According to r2SCAN, Zr$_{2}$N (space group I4$_{1}$/amd) has a net magnetic moment μ of 0.0 Bohr magnetons per atom.
According to r2SCAN, Ga$_{3}$Ti$_{12}$Ge (space group P-6m2) has a net magnetic moment μ of 0.0 Bohr magnetons per atom.
At the r²SCAN+rVV10 level, Bi$_{2}$Pb$_{2}$Se$_{5}$ (space group Pnma) shows a net magnetic moment μ of 0.0 Bohr magnetons per atom.
According to r²SCAN+U+rVV10, Ta$_{2}$Cr$_{2}$O$_{11}$ (space group R-3m) has a net magnetic moment μ of 0.0 Bohr magnetons per atom.
At the r2SCAN level, SrRu2Ge2B (space group P4/mmm) shows a net magnetic moment μ of 0.0 Bohr magnetons per atom.
According to r²SCAN+rVV10, HgPrCsTe$_{3}$ (space group Cmcm) (remark: 4f moments left out) has a net magnetic moment μ of 0.0 Bohr magnetons per atom.
According to r2SCAN, SrLa2Sc2O7 (space group I4/mmm) has a net magnetic moment μ of 0.0 Bohr magnetons per atom.
At the r2SCAN level, Pt$_{2}$BaO$_{6}$ (space group P-31m) shows a net magnetic moment μ of 0.0 Bohr magnetons per atom.
According to r2SCAN, Cu$_{2}$V (space group Cmme) has a net magnetic moment μ of 0.0 Bohr magnetons per atom.
At the HSE06 level, BGO (Bi$_{4}$Ge$_{3}$O$_{12}$) (space group I-43d) shows a net magnetic moment μ of 0.0 Bohr magnetons per atom.
According to r²SCANh, ordered BiGa$_{2}$Te$_{0.125}$S$_{3.875}$ (space group P1) has a net magnetic moment μ of 0.0 Bohr magnetons per atom.
When InMnCu2 (Fm-3m) is measured, the saturation moment per atom is 0.988 μB (L2_1). At the r2SCAN level, InMnCu$_{2}$ (space group Fm-3m) shows a net magnetic moment μ of 1.0 Bohr magnetons per atom.
At the r2SCAN level, KSrP (space group Pnma) shows a net magnetic moment μ of 0.0 Bohr magnetons per atom.
According to r²SCAN+D4, NbTe$_{3}$ (space group Cmcm) has a net magnetic moment μ of 0.0 Bohr magnetons per atom.
According to r2SCAN, ordered Mg$_{0.5}$Zn$_{0.5}$TiO$_{3}$ (space group R3) has a net magnetic moment μ of 0.0 Bohr magnetons per atom.
At the BEEF-vdW level, TlPdTb (space group P-62m) (remark: 4f moments left out) shows a net magnetic moment μ of 0.0 Bohr magnetons per atom.